{"formula": "anatase TiO2 with 1 Zn for Ti and 1 O vacancy in 8 formula units", "case": "lowest arrangement found, stress-free, space group Cm", "xc": "PBEsol", "remark": "not checked against measurements", "lowest optical phonon frequency at q = 0 (23-atom cell, no non-analytic correction) [cm^-1]": 40, "highest Γ-point optical phonon frequency (23-atom cell, without LO-TO splitting) [cm^-1]": 908}
{"formula": "rutile TiO2", "case": "(110) film at -3% biaxial strain, space group Imma", "xc": "PBEsol", "remark": "not checked against measurements; functionals give different space groups", "lowest optical phonon frequency at q = 0 (24-atom cell, no non-analytic correction) [cm^-1]": 60, "highest Γ-point optical phonon frequency (24-atom cell, without LO-TO splitting) [cm^-1]": 858}
{"formula": "perovskite GdScO3", "case": "(001) film at -1% biaxial strain, space group P21/m", "xc": "PBEsol", "remark": "not checked against measurements", "lowest optical phonon frequency at q = 0 (20-atom cell, no non-analytic correction) [cm^-1]": 80, "highest Γ-point optical phonon frequency (20-atom cell, without LO-TO splitting) [cm^-1]": 671}
{"formula": "TiO2/ZrO2 superlattice (rutile phase, (100) stacking)", "case": "alternating blocks of 3 and 1 cation layers, unstressed cell, SG P2", "xc": "PBEsol", "remark": "not checked against measurements", "lowest optical phonon frequency at q = 0 (48-atom cell, no non-analytic correction) [cm^-1]": 48, "highest Γ-point optical phonon frequency (48-atom cell, without LO-TO splitting) [cm^-1]": 804}
{"formula": "Pb-substituted Ruddlesden-Popper Sr3Ti2O7 (1 Pb on Sr sites per 2 f.u.)", "case": "P1 symmetry, relaxed to zero stress", "xc": "PBEsol", "remark": "not checked against measurements", "lowest optical phonon frequency at q = 0 (24-atom cell, no non-analytic correction) [cm^-1]": 61, "highest Γ-point optical phonon frequency (24-atom cell, without LO-TO splitting) [cm^-1]": 810}
{"formula": "La-doped rutile TiO2 with 2 La replacing Ti and 1 O vacancy per 8 formula units", "case": "most energetically favorable configuration examined, (001) film with +2% biaxial misfit strain, symmetry P1", "xc": "PBEsol", "remark": "not checked against measurements; the rutile cell is partly reconstructed", "lowest optical phonon frequency at q = 0 (23-atom cell, no non-analytic correction) [cm^-1]": 83, "highest Γ-point optical phonon frequency (23-atom cell, without LO-TO splitting) [cm^-1]": 841}
{"formula": "SrO/BaO superlattice (rock salt, (001) orientation)", "case": "layers alternately 2 and 2 cation planes thick, unstressed cell, SG P4/nmm", "xc": "PBEsol", "remark": "not checked against measurements", "lowest optical phonon frequency at q = 0 (16-atom cell, no non-analytic correction) [cm^-1]": 60, "highest Γ-point optical phonon frequency (16-atom cell, without LO-TO splitting) [cm^-1]": 395}
{"formula": "rutile TiO2 with 2 Ga for Ti and 1 O vacancy in 8 formula units", "case": "lowest arrangement found, (101) film clamped to the lattice of RuO2, space group P1", "xc": "PBEsol", "remark": "not checked against measurements; for one orientation of the dopants", "lowest optical phonon frequency at q = 0 (23-atom cell, no non-analytic correction) [cm^-1]": 66, "highest Γ-point optical phonon frequency (23-atom cell, without LO-TO splitting) [cm^-1]": 842}
{"formula": "perovskite SrHfO3 with 1 Ta for Hf and 1 N for O in 8 formula units", "case": "lowest arrangement found, stress-free, space group P1", "xc": "PBEsol", "remark": "not checked against measurements", "lowest optical phonon frequency at q = 0 (40-atom cell, no non-analytic correction) [cm^-1]": 67, "highest Γ-point optical phonon frequency (40-atom cell, without LO-TO splitting) [cm^-1]": 896}
{"formula": "anatase TiO2 co-doped with 1 Al and 1 P on Ti sites per 16 formula units", "case": "most favorable arrangement found, P1 symmetry, no external stress", "xc": "PBEsol", "remark": "not checked against measurements", "lowest optical phonon frequency at q = 0 (48-atom cell, no non-analytic correction) [cm^-1]": 56, "highest Γ-point optical phonon frequency (48-atom cell, without LO-TO splitting) [cm^-1]": 1035}
{"formula": "MgO/BeO superlattice (rock salt, (001) orientation)", "case": "alternating blocks of 7 and 1 cation layers, unstressed cell, SG P21", "xc": "PBEsol", "remark": "not checked against measurements; functionals give different space groups", "lowest optical phonon frequency at q = 0 (32-atom cell, no non-analytic correction) [cm^-1]": 100, "highest Γ-point optical phonon frequency (32-atom cell, without LO-TO splitting) [cm^-1]": 860}
{"formula": "rutile-type TiO2", "case": "(111) epi layer, fully strained to IrO2, sp. gr. C1m1", "xc": "PBEsol", "remark": "not checked against measurements; its symmetry isn't settled", "lowest optical phonon frequency at q = 0 (24-atom cell, no non-analytic correction) [cm^-1]": 15, "highest Γ-point optical phonon frequency (24-atom cell, without LO-TO splitting) [cm^-1]": 819}
{"formula": "cell of 16 MgO formula units in the NaCl structure with 2 Ca substituting for Mg", "case": "one quasi-random cell, stress-free, space group Fmmm", "xc": "PBEsol", "remark": "not checked against measurements", "lowest optical phonon frequency at q = 0 (32-atom cell, no non-analytic correction) [cm^-1]": 219, "highest Γ-point optical phonon frequency (32-atom cell, without LO-TO splitting) [cm^-1]": 606}
{"formula": "a (001) superlattice of rutile TiO2 and SiO2", "case": "5 and 1 cation planes in turn, stress-free, space group C2/m", "xc": "PBEsol", "remark": "not checked against measurements", "lowest optical phonon frequency at q = 0 (36-atom cell, no non-analytic correction) [cm^-1]": 73, "highest Γ-point optical phonon frequency (36-atom cell, without LO-TO splitting) [cm^-1]": 812}
{"formula": "Hf-substituted Ruddlesden-Popper Sr2TiO4 (2 Hf on Ti sites per 4 f.u.)", "case": "energetically most favorable arrangement found, stress-free cell (P21/c)", "xc": "PBEsol", "remark": "not checked against measurements", "lowest optical phonon frequency at q = 0 (28-atom cell, no non-analytic correction) [cm^-1]": 63, "highest Γ-point optical phonon frequency (28-atom cell, without LO-TO splitting) [cm^-1]": 820}
{"formula": "TiO2/SnO2 superlattice (rutile phase, (100) stacking)", "case": "Pc phase at zero stress, repeating sequence of 2 and 2 cation layers", "xc": "PBEsol", "remark": "not checked against measurements", "lowest optical phonon frequency at q = 0 (24-atom cell, no non-analytic correction) [cm^-1]": 103, "highest Γ-point optical phonon frequency (24-atom cell, without LO-TO splitting) [cm^-1]": 788}
{"formula": "Al-doped rutile TiO2 with 2 Al replacing Ti and 1 O vacancy per 8 formula units", "case": "(101) film strained to lattice-match SnO2, minimum-energy configuration among those sampled, P1 space group", "xc": "PBEsol", "remark": "not checked against measurements", "lowest optical phonon frequency at q = 0 (23-atom cell, no non-analytic correction) [cm^-1]": 64, "highest Γ-point optical phonon frequency (23-atom cell, without LO-TO splitting) [cm^-1]": 839}
{"formula": "Si-doped SrTiO3 perovskite (1 Si replacing Ti per 8 f.u.)", "case": "fully optimized at 0 GPa, R-3 space group", "xc": "PBEsol", "remark": "not checked against measurements", "lowest optical phonon frequency at q = 0 (40-atom cell, no non-analytic correction) [cm^-1]": 40, "highest Γ-point optical phonon frequency (40-atom cell, without LO-TO splitting) [cm^-1]": 835}
{"formula": "rutile TiO2 with 2 Ga_Ti and 2 Li_i per 8-f.u. cell", "case": "most favorable arrangement found, C2 symmetry, no external stress", "xc": "PBEsol", "remark": "not checked against measurements; functionals give different forms of the rutile cell", "lowest optical phonon frequency at q = 0 (26-atom cell, no non-analytic correction) [cm^-1]": 100, "highest Γ-point optical phonon frequency (26-atom cell, without LO-TO splitting) [cm^-1]": 801}
{"formula": "a (111) superlattice of perovskite SrTiO3 and SrZrO3", "case": "1 and 1 cation planes in turn, stress-free, space group P21/c", "xc": "PBEsol", "remark": "not checked against measurements", "lowest optical phonon frequency at q = 0 (40-atom cell, no non-analytic correction) [cm^-1]": 70, "highest Γ-point optical phonon frequency (40-atom cell, without LO-TO splitting) [cm^-1]": 799}
{"formula": "rutile TiO2 with 2 Sc for Ti and 1 O vacancy in 16 formula units", "case": "lowest arrangement found, stress-free, space group P1", "xc": "PBEsol", "remark": "not checked against measurements; the rutile cell can't hold a distortion that may lower it", "lowest optical phonon frequency at q = 0 (47-atom cell, no non-analytic correction) [cm^-1]": 41, "highest Γ-point optical phonon frequency (47-atom cell, without LO-TO splitting) [cm^-1]": 832}
{"formula": "Hf-doped CaTiO3 perovskite (3 Hf replacing Ti per 8 f.u.)", "case": "single SQS, zero stress, space group P1", "xc": "PBEsol", "remark": "not checked against measurements", "lowest optical phonon frequency at q = 0 (40-atom cell, no non-analytic correction) [cm^-1]": 81, "highest Γ-point optical phonon frequency (40-atom cell, without LO-TO splitting) [cm^-1]": 817}
{"formula": "TiO2/HfO2 superlattice (rutile phase, (110) stacking)", "case": "(m, n) = (1, 3) cation planes, stress σ = 0, SG Pm", "xc": "PBEsol", "remark": "not checked against measurements", "lowest optical phonon frequency at q = 0 (48-atom cell, no non-analytic correction) [cm^-1]": 40, "highest Γ-point optical phonon frequency (48-atom cell, without LO-TO splitting) [cm^-1]": 809}
{"formula": "CaTiO3 (perovskite)", "case": "(001) film, -3% epitaxial strain, Pm phase", "xc": "PBEsol", "remark": "not checked against measurements", "lowest optical phonon frequency at q = 0 (20-atom cell, no non-analytic correction) [cm^-1]": 122, "highest Γ-point optical phonon frequency (20-atom cell, without LO-TO splitting) [cm^-1]": 836}
{"formula": "rutile TiO2 with 1 Ca for Ti and 1 O vacancy in 12 formula units", "case": "lowest arrangement found, stress-free, space group P1", "xc": "PBEsol", "remark": "not checked against measurements; the rutile cell is partly reconstructed; the rutile cell can't hold a distortion that may lower it", "lowest optical phonon frequency at q = 0 (35-atom cell, no non-analytic correction) [cm^-1]": 39, "highest Γ-point optical phonon frequency (35-atom cell, without LO-TO splitting) [cm^-1]": 881}
{"formula": "La/Sc co-doped SrTiO3 perovskite (1 La replacing Sr and 1 Sc replacing Ti per 8 f.u.)", "case": "one quasi-random cell, stress-free, space group R3", "xc": "PBEsol", "remark": "not checked against measurements", "lowest optical phonon frequency at q = 0 (40-atom cell, no non-analytic correction) [cm^-1]": 35, "highest Γ-point optical phonon frequency (40-atom cell, without LO-TO splitting) [cm^-1]": 806}
{"formula": "Mg-doped rutile TiO2 with 1 Mg replacing Ti and 1 O vacancy per 8 formula units", "case": "(101) film strained to lattice-match RuO2, minimum-energy configuration among those sampled, P1 space group", "xc": "PBEsol", "remark": "not checked against measurements; for one orientation of the dopants", "lowest optical phonon frequency at q = 0 (23-atom cell, no non-analytic correction) [cm^-1]": 60, "highest Γ-point optical phonon frequency (23-atom cell, without LO-TO splitting) [cm^-1]": 850}
{"formula": "rutile TiO2 with 1 Bi for Ti and 1 interstitial H in 8 formula units", "case": "lowest arrangement found, stress-free, space group P1", "xc": "PBEsol", "remark": "not checked against measurements", "lowest optical phonon frequency at q = 0 (25-atom cell, no non-analytic correction) [cm^-1]": 56, "highest Γ-point optical phonon frequency (25-atom cell, without LO-TO splitting) [cm^-1]": 3332}
{"formula": "TiO2/ZrO2 superlattice (rutile phase, (001) stacking)", "case": "3 and 3 cation planes in turn, stress-free, space group Amm2", "xc": "PBEsol", "remark": "not checked against measurements", "lowest optical phonon frequency at q = 0 (36-atom cell, no non-analytic correction) [cm^-1]": 20, "highest Γ-point optical phonon frequency (36-atom cell, without LO-TO splitting) [cm^-1]": 786}
{"formula": "rutile TiO2 with 1 Mg for Ti and 1 O vacancy in 8 formula units", "case": "lowest arrangement found, (110) film at +2% biaxial strain, space group P1", "xc": "PBEsol", "remark": "not checked against measurements; for one orientation of the dopants", "lowest optical phonon frequency at q = 0 (23-atom cell, no non-analytic correction) [cm^-1]": 57, "highest Γ-point optical phonon frequency (23-atom cell, without LO-TO splitting) [cm^-1]": 831}
{"formula": "a (110) superlattice of rutile TiO2 and SiO2", "case": "1 and 1 cation planes in turn, stress-free, space group Pmm2", "xc": "PBEsol", "remark": "not checked against measurements", "lowest optical phonon frequency at q = 0 (24-atom cell, no non-analytic correction) [cm^-1]": 90, "highest Γ-point optical phonon frequency (24-atom cell, without LO-TO splitting) [cm^-1]": 893}
{"formula": "perovskite SrTiO3 supercell of 4 formula units with 1 Ti replaced by Mg and another 1 by W", "case": "energetically most favorable arrangement found, stress-free cell (P-1)", "xc": "PBEsol", "remark": "not checked against measurements", "lowest optical phonon frequency at q = 0 (20-atom cell, no non-analytic correction) [cm^-1]": 34, "highest Γ-point optical phonon frequency (20-atom cell, without LO-TO splitting) [cm^-1]": 852}